First-principles data

At the r²SCAN+U level, monoclinic trititanium pentoxide in C2/m shows a ΔHf of -3.18 eV/atom. Experimentally, Ti3O5 (β) has a formation enthalpy of -585 kcal/mol (298 K).

At the AMSET without the carriers' screening of phonons (r²SCAN's bands fitted to HSE06's, with spin-orbit coupling) level, AuGaTe2 in Ibam (temperature: 600, bands: hse06, carriers: electrons, doping: 19) shows a Seebeck coefficient calculated with AMSET at 600 K and an electron concentration of 10¹⁹ cm⁻³ of -207 μV/K, a peak n-type thermoelectric power factor S²σ at 600 K from AMSET of 13.4 μW/(cm K²), a maximum n-type power factor along the best axis at 600 K (AMSET) of 15.6 μW/(cm K²), an n-type power factor anisotropy at 600 K (AMSET, best-axis peak over worst-axis value at the same doping) of 1.7 and a maximum figure of merit zT under electron doping at 600 K using an assumed lattice thermal conductivity of 0.56.

At the Boltzmann equation in r²SCAN, with S's mass set to 79 level, tetragonal CuHg2InS4 (copper mercury indium sulfide) in I-42m (temperature: 300, mass of: S, mass: 79.0) shows a r²SCAN BTE mode-averaged phonon linewidth normalized by frequency at 300 K with mass substitution on one element of 5.50 %, a wave-like tunneling fraction of the lattice thermal conductivity at 300 K from the Boltzmann transport equation in r2SCAN with the mass of one element altered of 8.00 %, a four-phonon contribution to the total scattering rate of heat-carrying phonons at 300 K with one element's mass modified (BTE, r2SCAN) of 34.0 % and a phonon mean free path at 50% cumulative lattice thermal conductivity at 300 K (BTE, r2SCAN, one element's mass changed) of 11.8 nm.

According to r²SCAN+rVV10, rhombohedral zirconium nitride in R-3m has a hyperbolic window width ΔE of 0.00 eV, a chroma of 15, a CIE L* of 71, an a* value of 7, a CIE b* of 13 and a minimum plasma energy over polarizations of 3.02 eV.